Simulation summary

With rev-vdW-DF2//r2SCAN+rVV10, we obtain for the reaction [C4H9S]* + SiH3(NSi2H6) → NSi2H6* + [C4H9S]SiH3 at a full inhibitor layer of butanethiol (bound by BuSH → C4H9S* + ½ H2; 6.1 per nm²), less one molecule per cell, on bare (111) face of copper (A = 1.48 nm² per cell) (remark: not checked against measurements; other bonds change too) an overall reaction energy, separated reactants to separated products of 1.83 eV.
With rev-vdW-DF2//r2SCAN+rVV10, we obtain for the reaction [C4H9S]* + ZnEt2 → Et* + [C4H9S]ZnEt (ZnEt2 = diethylzinc) at a full inhibitor layer of butanethiol (bound by BuSH → C4H9S* + ½ H2; 5.6 per nm²) on TiN(100) (clean surface) (A = 1.78 nm² per cell) (remark: not checked against measurements; in the adsorbed product the ligand only bridges to the surface; the reference layer relaxed to a lower form) an E(adsorbed products) − E(separated reactants) of 1.52 eV.
Calculations on the reaction Ru(tmm)(CO)3 → C7H5O3Ru* + H* (by C-H scission; Ru(tmm)(CO)3 = tricarbonyl(trimethylenemethane)ruthenium) at a full inhibitor layer of FC6H4NH2 (bound by FC6H4NH2 → C6H5NF* + ½ H2; 2.5 per nm²), less one molecule per cell, on bare (0001) face of ruthenium (A = 1.57 nm² per cell) with r2SCAN+rVV10 (remark: not checked against measurements) yield an E(adsorbed products) − E(separated reactants) of -2.06 eV.
Calculations on the reaction C3H7O* + H2 → iPrOH + H* at a full inhibitor layer of isopropanol (bound by iPrOH → C3H7O* + ½ H2; 4.0 per nm²) on bare (110) face of tungsten (A = 1.48 nm² per cell) with optB88-vdW//r2SCAN+rVV10 (remark: r2SCAN+rVV10 missed its lab check on layers' densities and losses) yield an E(adsorbed products) − E(separated reactants) of 0.34 eV, an overall reaction energy, separated reactants to separated products of 0.89 eV and a desorption energy E_des of the gas-phase product of 0.55 eV.
With HSE06-D3(BJ)//r2SCAN+rVV10, we obtain for the reaction [C6H6N]* + ZrCl4 → Cl* + [C6H6N]ZrCl3 at a full inhibitor layer of aniline (bound by aniline + OH* → C6H6N* + H2O; 4.2 per nm²), less one molecule per cell, on amorphous HfO2 surface bearing 6.7 OH groups per nm² (A = 1.19 nm² per cell) (remark: not checked against measurements; one patch of a glass that a learned potential made) an overall reaction energy, separated reactants to separated products of 0.23 eV.
Calculations on the reaction N-H* + Hf(MeCp)2Me(OMe) → N-Hf(MeCp)2Me* + MeOH (Hf(MeCp)2Me(OMe) = methoxo(methyl)bis(methylcyclopentadienyl)hafnium) on α-cristobalite SiO2(101) with a surface NH2 density of 4.9 nm⁻² (A = 1.63 nm² per cell) with r2SCAN+rVV10 (remark: not checked against measurements; the slab has a lower form; the surface is metastable, as it has a lower form) yield an overall reaction energy, separated reactants to separated products of 0.22 eV.
With rev-vdW-DF2//r2SCAN+rVV10, we obtain for the reaction C11H19O2* + H2 → Hthd + H* at a full inhibitor layer of 2,2,6,6-tetramethyl-3,5-heptanedione (enol) (bound by Hthd → C11H19O2* + ½ H2; 1.3 per nm²) on bare (110) face of molybdenum (A = 1.54 nm² per cell) (remark: r2SCAN+rVV10 missed its lab check on layers' densities and losses) an E(adsorbed products) − E(separated reactants) of 0.22 eV, an overall reaction energy, separated reactants to separated products of 2.72 eV and a desorption energy E_des of the gas-phase product of 2.50 eV.
With optB88-vdW//r2SCAN+rVV10, we obtain for the reaction Mo(PhEt)(PhEt·H)* + H2 → Mo(PhEt·H)(H2)* + PhEt (with the co-reactant's H-H bond parted) on β-Si3N4(0001) with 6.0 OH and 6.0 NH per nm², carrying the product of O-H* + Mo(PhEt)2 → O-Mo(PhEt)(PhEt·H)* (A = 1.50 nm² per cell) (remark: not checked against measurements; the reference surface relaxed to a lower form; the slab has a lower form; the surface rearranged as it relaxed) an overall reaction energy, separated reactants to separated products of 0.44 eV.
With HSE06-D3(BJ)//r2SCAN+rVV10, we obtain for the reaction [C2H5O]* + Ru(EtCp)2 → EtCp* + [C2H5O]Ru(EtCp) (Ru(EtCp)2 = bis(ethylcyclopentadienyl)ruthenium) at a full inhibitor layer of ethanol (bound by EtOH + OH* → C2H5O* + H2O; 3.4 per nm²) on native oxide of molybdenum, modeled as amorphous MoO3 with 4.1 OH per nm² (A = 1.46 nm² per cell) (remark: not checked against measurements; one patch of a glass that a learned potential made) an overall reaction energy, separated reactants to separated products of 2.42 eV.
Calculations on the reaction [C4H9S]* + MoCl5 → Cl* + [C4H9S]MoCl4 at a full inhibitor layer of butanethiol (bound by BuSH + OH* → C4H9S* + H2O; 5.8 per nm²) on hydroxylated hexagonal La2O3(0001) (10.0 OH/nm²) (A = 1.20 nm² per cell) with r2SCAN+rVV10 (remark: not checked against measurements; other bonds change too; the slab has a lower form; the surface has many forms, and lower ones may exist) yield an E(adsorbed products) − E(separated reactants) of -1.67 eV and an overall reaction energy, separated reactants to separated products of -0.93 eV.
Calculations on the reaction [C2H5O]* + MoCl5 → Cl* + [C2H5O]MoCl4 at a full inhibitor layer of ethanol (bound by EtOH + OH* → C2H5O* + H2O; 4.5 per nm²) on hydroxylated monoclinic ZrO2 (-111) surface with a bridging OH density of 4.5 nm⁻² (A = 1.33 nm² per cell) with r2SCAN+rVV10 (remark: not checked against measurements; in the adsorbed product the ligand only bridges to the surface) yield an E(adsorbed products) − E(separated reactants) of -2.10 eV.
Calculations on the reaction SiMe3(NMe2) → C5H14NSi* + H* (by C-H scission, on the surface's metal atoms; SiMe3(NMe2) = (dimethylamino)trimethylsilane) on distorted bare cubic TaN(100) surface (A = 1.54 nm² per cell) with optB88-vdW//r2SCAN+rVV10 (remark: not checked against measurements; a structure isn't fully relaxed; its electronic state is in doubt; the ideal slab's distortion is peculiar to this cell) yield an E(adsorbed products) − E(separated reactants) of -2.39 eV.